r2SCAN meta-GGA run on Co3Ru3MoTi (P4mm, no. 99), at 2 GPa finished: volume strain ε_V = -0.726 %
GGA-PBE run on TaWS2Se2 (P-6m2, no. 187), +3.38% shear strain between [11-20] and [0001] finished: density of states within about 0.2 eV of the Fermi energy = 0.448 states/eV per atom
MACE-MPA-0 (machine-learned potential) run on Zn4CdMgO6 (Cm, no. 8), +3.6% shear strain between [001] and [010] finished: energy difference ΔE with respect to the unstrained lattice = 1.660 meV atom⁻¹, shear stress τ = 1.138 GPa
r2SCAN meta-GGA run on rock salt lead monoselenide (remark: without LO-TO splitting) finished: highest-frequency Γ mode without LO–TO splitting = 29 1/cm; vs experiment: zone-centre TO phonon = 44 cm⁻¹ (NaCl type, 77 K)